DFT results

compound  space group  system  functional  remark  result
CaGa₄O₇  C2/c  lead at the gallium position (Pb(Ga)) (site 2 of 2), 1-in-8 replacement  r²SCAN0  -  theoretical highest occupied to lowest unoccupied eigenvalue gap 2.002 eV; M_tot per cell 1 μB; maximum atom-resolved spin moment 0.220 μB
Ti₄N₂PSb  P-6m2  neutral antimony antisite on the phosphorus site (Sb(P)), simulation box of 32 atoms  TM  -  density of states N(E) averaged over approximately EF ± 0.4 eV 0.502 states/eV per atom
Au₃Ag₄In₂  C2/m  -  PET-OMat-S (machine-learned potential)  without LO-TO splitting  highest phonon wavenumber at q = 0 (without LO–TO splitting) 130 cm⁻¹
Ga₂AlN₂As  Pm  neutral nitrogen vacancy (V(N)) (site 1 of 4), simulation box of 24 atoms  HSE  -  density of states N(E) averaged over approximately EF ± 0.4 eV 0.143 states/eV per atom
Ba₃CaTe₂Se₂  Cmmm  -  PET-MAD-S 1.6 (machine-learned potential)  -  mean atomic volume 38 Å^3/atom
HfZr₂PtTe₈  P3m1  bismuth at the tellurium position (Bi(Te)) (site 3 of 8), 1-in-32 replacement  rVV10  doubtful  density of states N(E) averaged over approximately EF ± 0.4 eV 0.325 states/eV per atom
AuCu₅  P-62m  (10-10) face, film 7.8 angstroms in thickness  HSE  -  theoretical band gap 0.0 eV
LaNiGa₃  I4mm  barium at the lanthanum position (Ba(La)), 1-in-5 replacement  GGA-PBEsol  -  density of states N(E) averaged over approximately EF ± 0.4 eV 0.526 states/eV per atom
YbOBr  P4/nmm  chlorine at the bromine position (Cl(Br)), 1-in-8 replacement  r²SCAN+D3(BJ)  doubtful  c lattice constant 8.335 Å
Mn₃Fe₆PdNi₂  P4mm  germanium at the nickel position (Ge(Ni)) (next to 8 Fe and 4 Mn), 1-in-8 replacement  r²SCAN  -  length of lattice vector a 3.670 Å; c lattice constant 11.36 Å; avg. dopant–NN distance (12 neighbors) 2.654 Å; relative change in volume per atom 0.572 %
A15 Mo₃Ge  Pm-3n  -  LDA  -  density of states N(E) averaged over approximately EF ± 0.4 eV 0.503 states/eV per atom
SnGe5Te6  Pm  neutral Ge vacancy (site 1 of 3), 24-atom cell  r²SCAN+SOC  -  theoretical widest gap in the density of states around EF 0.433 eV; theoretical highest occupied to lowest unoccupied eigenvalue gap 0.000 eV
NbPt₃Al₂  P4/mmm  -  GGA-PBEsol  -  C33 296.8 GPa; C44 99.42 GPa; Poisson's ratio (Voigt–Reuss–Hill average) 0.339; polycrystalline P-wave velocity 4.892 km/s; vt (polycrystal) 2.415 km/s; θD from elastic constants 329.1 K
LaRhPd₂Al₄  R-3m  neutral palladium antisite on the rhodium site (Pd(Rh)), 32-atom supercell, referenced to the pure elements  SG4  doubtful: it includes the strain energy of another functional's geometry  formation energy E_f 0.3 eV
Ti₃MoRh  Cmcm  -  vdW-DF-C09  -  density of states N(E) averaged over approximately EF ± 0.2 eV 0.975 states/eV per atom
Nb3Ru  Cmcm  (001) surface, 9.0 Å film  MS-B86bl  doubtful: it includes the strain energy of another functional's geometry  E_surf 2.5 J m⁻²